First-principles data

[r2SCAN with semicore states] gallium zinc oxide (amorphous, 5 Ga per 1 Zn), O atom (bonded to 3 Ga at 1.83 to 2.09 Å), quenched structure 8, no defects (remark: such values missed their lab check; a learned potential made the glass): ¹⁷O C_Q = 4.95 MHz
[r2SCAN meta-GGA] amorphous mixed oxide of indium, gallium and zinc in the atomic proportions 1:3:6, O atom (bonded to 1 Ga and 2 Zn; 3.78 Å from the defect) at interstitial H (charge +1; as a hydroxyl; nearest metals Zn at 2.5 Å, Ga at 2.7 Å, In at 2.8 Å, Zn at 3.0 Å and Zn at 3.1 Å) (remark: such values missed their lab check; a learned potential made the glass): ¹⁷O C_Q = 5.03 MHz, EFG asymmetry parameter η = 0.20
[LAK on r2SCAN geometries] amorphous Ga-Zn oxide (Ga:Zn = 1:1), O atom (bonded to 3 Ga at 1.87 to 1.94 Å), defect-free, quenched sample 4 (remark: such values missed their lab check; a learned potential made the glass): ¹⁷O C_Q = 4.96 MHz
[r2SCAN with semicore states] amorphous mixed oxide of indium, gallium and zinc in the atomic proportions 2:3:1, O atom (bonded to 1 In and 3 Ga at 1.88 to 2.30 Å), quenched structure 3, no defects (remark: such values missed their lab check; a learned potential made the glass): ¹⁷O C_Q = 3.00 MHz
[LAK on r2SCAN geometries] amorphous Ga2O3, O atom (bonded to 3 Ga; 2.88 Å from the defect) at interstitial H (charge -1; as H on metal; nearest metals Ga at 1.5 Å, Ga at 2.6 Å, Ga at 3.4 Å, Ga at 3.4 Å and Ga at 3.5 Å) (remark: such values missed their lab check; a learned potential made the glass; usually not the lowest form at this charge): ¹⁷O C_Q = 3.78 MHz
[LAK on r2SCAN geometries] indium zinc oxide (amorphous, 1 In per 5 Zn), O atom (bonded to 2 In and 2 Zn; 3.18 Å from the defect) at an O vacancy (charge +2; the missing O was bonded to 1 In and 3 Zn; nearest metals Zn at 2.4 Å, Zn at 2.5 Å, Zn at 2.7 Å, Zn at 3.1 Å and In at 3.1 Å) (remark: such values missed their lab check; a learned potential made the glass; includes a lasting rearrangement of the glass): ¹⁷O C_Q = 2.10 MHz
[LAK on r2SCAN geometries] amorphous In-Ga oxide (In:Ga = 1:5), O atom (bonded to 1 In and 2 Ga; 1.74 Å from the defect) at interstitial H (charge -1; as a hydroxyl; nearest metals In at 2.5 Å, Ga at 2.6 Å, Ga at 2.6 Å, In at 3.0 Å and Ga at 3.2 Å) (remark: such values missed their lab check; a learned potential made the glass; metals trap two of the electrons, and in HSE06 such forms are almost never as stable as charge +1): ¹⁷O C_Q = 3.66 MHz
[LAK on r2SCAN geometries] amorphous InGaZnO4 with a low mass density of 5.24 g cm⁻³, O atom (bonded to 3 Ga; 3.04 Å from the defect) at an O vacancy with one H 3.9 Å away (charge -1; as H on metal; the missing O was bonded to 2 In and 1 Ga; the metals nearest to the vacant site are In at 1.6 Å, In at 2.0 Å, In at 2.9 Å, In at 3.5 Å and Ga at 3.5 Å) (remark: such values missed their lab check; a learned potential made the glass; metals trap two of the electrons, and in HSE06 such forms are almost never as stable as charge +1): ¹⁷O C_Q = 5.31 MHz
[LAK on r2SCAN geometries] indium gallium oxide (amorphous, 2 In per 1 Ga), O atom (bonded to 3 In and 1 Ga at 1.87 to 2.41 Å), quenched structure 8, no defects (remark: such values missed their lab check; a learned potential made the glass): ¹⁷O C_Q = 1.74 MHz
[r2SCAN with semicore states] gallium zinc oxide (amorphous, 1 Ga per 2 Zn), O atom (bonded to 1 Ga and 2 Zn at 1.83 to 1.92 Å), quenched structure 5, no defects (remark: such values missed their lab check; a learned potential made the glass): ¹⁷O C_Q = 3.84 MHz
[r2SCAN meta-GGA] indium gallium oxide (amorphous, 1 In per 2 Ga), O atom (bonded to 1 In and 2 Ga; 2.58 Å from the defect) at an O vacancy (charge +2; the missing O was bonded to 2 In and 1 Ga; nearest metals In at 2.2 Å, In at 2.3 Å, Ga at 2.8 Å, Ga at 3.3 Å and Ga at 3.5 Å) (remark: such values missed their lab check; a learned potential made the glass; includes a lasting rearrangement of the glass): ¹⁷O C_Q = 6.20 MHz, EFG asymmetry parameter η = 0.23
[HSE06 on r2SCAN geometries] indium zinc oxide (amorphous, 5 In per 1 Zn), O atom (bonded to 4 In; 3.15 Å from the defect) (the lower in coupling of 2 such) at an O vacancy (charge 0; the missing O was bonded to 3 In and 1 Zn; nearest metals In at 2.1 Å, Zn at 2.1 Å, In at 2.1 Å, In at 2.4 Å and In at 3.8 Å) (remark: such values missed their lab check; a learned potential made the glass; it may ionize in a larger cell): ¹⁷O C_Q = -2.55 MHz